Within TASK, hydrogen interstitial near the heterointerface of an amorphous Al$_{2}$O$_{3}$ film on amorphous In$_{3}$GaZn$_{2}$O$_{8}$ (0.2 Å deep in the amorphous Al$_{2}$O$_{3}$ measured from interface #2, number of bonds: 1 to O for charge +1 e, 1 to Ga for charge -1 e) (remark: one site in one model; one charge is only metastable; the H stays a proton, with its electrons on the stack's own atoms; the same calculation in HSE06 missed its lab check) is found to have a defect level (+1/0) above E$_{V}$ of a-In$_{3}$GaZn$_{2}$O$_{8}$ of 4.44 eV.
interstitial O near the interface of amorphous HfO2 on amorphous In3GaZn2O8 (5.8 Å into the amorphous In3GaZn2O8 from interface 2, bonded to 1 O at charge +2, bonded to 1 Ga + 2 In + 1 Zn at charge -2) was studied in TASK (remark: one site in one model; one charge is only metastable; the glass itself may hold the carrier; the defect moves or rebonds away from this site; not converged with the cell's size; the same calculation in HSE06 missed its lab check), where its defect level (+1/0) above E$_{V}$ of a-In$_{3}$GaZn$_{2}$O$_{8}$ equals -0.48 eV.